Compound & Case & Theory & Remark & H$_{rel}$ (298 K, separated reactants as zero) [kJ/mol] \\
\hline
product complex of the gas-phase silylation Ru(EtCp)(dmpd) + SiH4 → Ru(EtCp)(SiH3) + Hdmpd & singlet; Hdmpd: 2,4-dimethyl-1,3-pentadiene, dmpd: 2,4-dimethylpentadienyl & PBE0-D3(BJ)//ωB97X-D3(BJ) & not checked against measurements & -76.7 \\
product complex of the gas-phase reaction WCl5 + Si(OCH3)(OSiH3)3 → W(OSi(OSiH3)3)Cl4 + CH3Cl & doublet; second reactant: a molecular model of a methoxy group; surface modeled: silica & ωB97M-V//ωB97X-D3(BJ) & not checked against measurements; strong spin-orbit coupling is left out & -114.4 \\
gas-phase adduct of AlCl3 with CH3OH preceding protonolysis to Al(CH3O)Cl2 and HCl & S = 0 & ωB97M-V//ωB97X-D3(BJ) & not checked against measurements & -131.8 \\
encounter complex for gas-phase conversion of WF$_{6}$ and AlH(CH$_{3}$)$_{2}$ into WHF$_{5}$ and Al(CH$_{3}$)$_{2}$F by ligand exchange & spin singlet & PBE0-D3(BJ)//ωB97X-D3(BJ) & not checked against measurements & -14.9 \\
the reactant complex of the gas-phase reaction CH3C(O)OH + Si(O)(OSiH3)2 → Si(OH)(OSiH3)2(OC(O)(CH3)) & singlet; second reactant: a molecular model of a silanone, which is an Si=O; surface modeled: silica & r2SCAN-D4//ωB97X-D3(BJ) & not checked against measurements & -131.4 \\
the reactant complex of the gas-phase reaction HfCpCl3 + cyclo[NHSiH2NHSiH2] → Hf(cyclo[NSiH2NHSiH2])CpCl2 + HCl & singlet; second reactant: a molecular model of a silazane ring of two Si; surface modeled: silicon nitride & PW6B95-D3(BJ)//ωB97X-D3(BJ) & not checked against measurements; a structure keeps a stray imaginary mode & -66.3 \\
post-reaction complex in the gas-phase reaction of SiCl$_{3}$(CH$_{2}$CH$_{2}$CH$_{3}$) with Si(O)(OSiH$_{3}$)$_{3}$ to give SiCl$_{3}$(CHCH$_{2}$CH$_{3}$) and Si(OH)(OSiH$_{3}$)$_{3}$ & doublet; second reactant: a molecular model of a non-bridging oxygen, which is an Si-O radical; surface modeled: silica & PW6B95-D3(BJ)//ωB97X-D3(BJ) & not checked against measurements & -129.6 \\
reactant-complex minimum on the gas-phase potential energy surface for MoOCl$_{4}$ + cyclo[OSiH$_{2}$OSiH$_{2}$OSiH$_{2}$OSiH$_{2}$] → MoO(OSiH$_{2}$OSiH$_{2}$OSiH$_{2}$OSiH$_{2}$Cl)Cl$_{3}$ & singlet; second reactant: a molecular model of a siloxane ring of four Si; surface modeled: silica & r2SCAN-D4//ωB97X-D3(BJ) & not checked against measurements & -29.7 \\